Simulation summary

## amorphous InGaZnO4 of low density (5.24 g/cm³), O atom (bonded to 2 In and 1 Ga; 3.04 Å from the defect) at an O vacancy holding one H (charge -1; as H on metal; the missing O was bonded to 2 In and 1 Ga; nearest metals In at 1.6 Å, In at 2.0 Å, In at 2.9 Å, In at 3.5 Å and Ga at 3.5 Å)
r²SCAN results
remark: such values missed their lab check; a learned potential made the glass; metals trap two of the electrons, and in HSE06 such forms are almost never as stable as charge +1
¹⁷O quadrupole coupling C_Q (eQV_zz/h): 3.64 MHz
quadrupolar asymmetry parameter ηQ: 0.28

## amorphous In-Ga-Zn oxide (In:Ga:Zn = 2:2:1), O atom (bonded to 1 In, 2 Ga and 1 Zn at 1.82 to 2.31 Å), defect-free, quenched sample 6
r²SCAN results
remark: such values missed their lab check; a learned potential made the glass; the sign means little, as η is near 1
¹⁷O quadrupole coupling C_Q (eQV_zz/h): 2.42 MHz
quadrupolar asymmetry parameter ηQ: 0.97

## amorphous ternary oxide containing indium and zinc in a mole ratio of 2 to 1, O atom (bonded to 1 In and 3 Zn at 1.97 to 2.06 Å), pristine, quenched model 1
HSE06 on r2SCAN geometries results
remark: such values missed their lab check; a learned potential made the glass; the sign means little, as η is near 1
¹⁷O quadrupole coupling C_Q (eQV_zz/h): -0.99 MHz

## a-InGaZnO (In:Ga:Zn = 1:1:2), O atom (bonded to 2 In and 2 Zn; 2.62 Å from the defect) at an O vacancy holding one H (charge -1; as H on metal; the missing O was bonded to 2 Ga and 1 Zn; nearest metals Ga at 1.6 Å, Zn at 2.0 Å, In at 3.0 Å, Zn at 3.2 Å and Zn at 3.4 Å)
HSE06 on r2SCAN geometries results
remark: such values missed their lab check; a learned potential made the glass; it may ionize in a larger cell; metals trap two of the electrons, and in HSE06 such forms are almost never as stable as charge +1; includes a lasting rearrangement of the glass
¹⁷O quadrupole coupling C_Q (eQV_zz/h): -2.65 MHz

## amorphous In-Zn oxide (In:Zn = 1:3), O atom (bonded to 4 Zn; 3.61 Å from the defect) at interstitial H (charge +1; as a hydroxyl; nearest metals Zn at 2.5 Å, Zn at 2.5 Å, Zn at 2.6 Å, Zn at 2.6 Å and Zn at 2.6 Å)
r²SCAN results
remark: such values missed their lab check; a learned potential made the glass; includes a lasting rearrangement of the glass
¹⁷O quadrupole coupling C_Q (eQV_zz/h): -2.11 MHz
quadrupolar asymmetry parameter ηQ: 0.43

## a-InGaZnO (In:Ga:Zn = 2:1:1), O atom (of a hydroxyl; neighbours Zn at 1.99 Å (which has 4 O), In at 2.23 Å (6 O), In at 2.35 Å (7 O); H at 0.969 Å; 0.97 Å from the defect) at interstitial H (charge -1; as a hydroxyl; nearest metals Zn at 2.3 Å, In at 2.6 Å, In at 2.7 Å, In at 3.0 Å and In at 3.0 Å)
LAK on r2SCAN geometries results
remark: such values missed their lab check; a learned potential made the glass; it may ionize in a larger cell; metals trap two of the electrons, and in HSE06 such forms are almost never as stable as charge +1
¹⁷O quadrupole coupling C_Q (eQV_zz/h): -7.27 MHz
quadrupolar asymmetry parameter ηQ: 0.38

## a-InGaZnO (In:Ga:Zn = 2:1:2), O atom (bonded to 1 In and 2 Ga; 2.86 Å from the defect) at interstitial H (charge -1; as H on metal; nearest metals Ga at 1.6 Å, Ga at 2.1 Å, Zn at 2.9 Å, Ga at 3.2 Å and Ga at 3.2 Å)
LAK on r2SCAN geometries results
remark: such values missed their lab check; a learned potential made the glass; usually not the lowest form at this charge; the sign means little, as η is near 1
¹⁷O quadrupole coupling C_Q (eQV_zz/h): -3.73 MHz

## a-InGaZnO (In:Ga:Zn = 3:1:2), O atom (bonded to 2 In and 2 Zn at 1.98 to 2.26 Å), pristine, quenched model 6
r2SCAN with semicore states results
remark: such values missed their lab check; a learned potential made the glass
¹⁷O quadrupole coupling C_Q (eQV_zz/h): -1.79 MHz

## amorphous ternary oxide containing gallium and zinc in a mole ratio of 1 to 2, O atom (bonded to 1 Ga and 2 Zn; to 1 Ga and 3 Zn without the defect; 2.82 Å from the defect) at interstitial H (charge -1; as H on metal; nearest metals Ga at 1.5 Å, Zn at 2.2 Å, Zn at 2.3 Å, Zn at 2.9 Å and Zn at 3.4 Å)
HSE06 on r2SCAN geometries results
remark: such values missed their lab check; a learned potential made the glass; usually not the lowest form at this charge
¹⁷O quadrupole coupling C_Q (eQV_zz/h): 4.69 MHz

## amorphous In-Ga oxide (In:Ga = 1:2), O atom (bonded to 2 In and 2 Ga; to 1 In and 2 Ga without the defect; 3.17 Å from the defect) at an O vacancy holding one H (charge -1; as H on metal; the missing O was bonded to 4 Ga; nearest metals Ga at 1.7 Å, Ga at 2.0 Å, Ga at 2.2 Å, Ga at 2.2 Å and Ga at 3.3 Å)
HSE06 on r2SCAN geometries results
remark: such values missed their lab check; a learned potential made the glass; it may ionize in a larger cell; metals trap two of the electrons, and in HSE06 such forms are almost never as stable as charge +1
¹⁷O quadrupole coupling C_Q (eQV_zz/h): 4.38 MHz

## amorphous Ga-Zn oxide (Ga:Zn = 1:5), O atom (bonded to 4 Zn; 3.38 Å from the defect) at an O vacancy (charge 0; the missing O was bonded to 4 Zn; nearest metals Zn at 1.6 Å, Zn at 1.7 Å, Zn at 1.7 Å, Zn at 1.9 Å and Zn at 3.7 Å)
HSE06 on r2SCAN geometries results
remark: such values missed their lab check; a learned potential made the glass; the sign means little, as η is near 1
¹⁷O quadrupole coupling C_Q (eQV_zz/h): -1.92 MHz

## a-InGaZnO (In:Ga:Zn = 1:2:1), O atom (bonded to 1 In, 2 Ga and 1 Zn; to 1 In, 1 Ga and 1 Zn without the defect; 2.39 Å from the defect) at interstitial H (charge -1; as H on metal; nearest metals Ga at 1.7 Å, Zn at 1.7 Å, Ga at 2.5 Å, Zn at 2.7 Å and Ga at 3.0 Å)
r²SCAN results
remark: such values missed their lab check; a learned potential made the glass; usually not the lowest form at this charge; includes a lasting rearrangement of the glass
¹⁷O quadrupole coupling C_Q (eQV_zz/h): -2.56 MHz
quadrupolar asymmetry parameter ηQ: 0.31

## a-InGaZnO (In:Ga:Zn = 1:3:6), O atom (bonded to 1 In, 1 Ga and 2 Zn; to 1 In, 1 Ga and 1 Zn without the defect; 3.38 Å from the defect) at interstitial H (charge -1; as H on metal; nearest metals Zn at 1.7 Å, In at 1.9 Å, Zn at 2.8 Å, Zn at 2.9 Å and Zn at 3.2 Å)
r²SCAN results
remark: such values missed their lab check; a learned potential made the glass; usually not the lowest form at this charge; the sign means little, as η is near 1
¹⁷O quadrupole coupling C_Q (eQV_zz/h): -2.04 MHz
quadrupolar asymmetry parameter ηQ: 0.96

## a-InGaZnO (In:Ga:Zn = 10:1:1), O atom (bonded to 4 In; 3.29 Å from the defect) at an O vacancy (charge 0; the missing O was bonded to 3 In; nearest metals In at 1.5 Å, In at 1.9 Å, In at 2.6 Å, In at 3.0 Å and In at 3.5 Å)
HSE06 on r2SCAN geometries results
remark: such values missed their lab check; a learned potential made the glass
¹⁷O quadrupole coupling C_Q (eQV_zz/h): -1.92 MHz

## a-InGaZnO (In:Ga:Zn = 1:4:1), O atom (bonded to 1 In, 1 Ga and 1 Zn; 3.44 Å from the defect) at an O vacancy holding one H (charge -1; as H on metal; the missing O was bonded to 1 In and 2 Ga; nearest metals Ga at 1.5 Å, In at 1.6 Å, Ga at 2.3 Å, Ga at 3.3 Å and Zn at 3.6 Å)
LAK on r2SCAN geometries results
remark: such values missed their lab check; a learned potential made the glass; metals trap two of the electrons, and in HSE06 such forms are almost never as stable as charge +1
¹⁷O quadrupole coupling C_Q (eQV_zz/h): 3.78 MHz

## amorphous In-Ga-Zn oxide (In:Ga:Zn = 1:3:2), O atom (bonded to 2 Ga and 1 Zn; 3.53 Å from the defect) at interstitial H (charge -1; as a hydroxyl; nearest metals Ga at 2.4 Å, Zn at 2.6 Å, In at 3.0 Å, Ga at 3.1 Å and Zn at 3.3 Å)
r²SCAN results
remark: such values missed their lab check; a learned potential made the glass; metals trap two of the electrons, and in HSE06 such forms are almost never as stable as charge +1; includes a lasting rearrangement of the glass
¹⁷O quadrupole coupling C_Q (eQV_zz/h): 5.88 MHz
quadrupolar asymmetry parameter ηQ: 0.40